{"formula": "Pt3Bi5Se", "sg": "P31m", "xc": "r2SCAN+D4", "net magnetization [μB/atom]": 0.00}